Computed values

With HSE, we obtain for KBr₃ (potassium bromide) [#2] a lowest q = 0 optical phonon frequency ν_opt (minus sign if imaginary) of 17.13 1/cm. Calculations on K₂H₂Te [#15] with LDA yield a lowest q = 0 optical phonon frequency ν_opt (minus sign if imaginary) of -84.09 1/cm. Calculations on La3PS2 [Immm] with HSE yield a lowest q = 0 optical phonon frequency ν_opt (minus sign if imaginary) of 95.58 1/cm. Calculations on YGe₃ (yttrium germanide) [#63] (uniaxial [010] strain of +2%) with GGA-PBEsol yield a lowest q = 0 optical phonon frequency ν_opt (minus sign if imaginary) of 60.92 1/cm.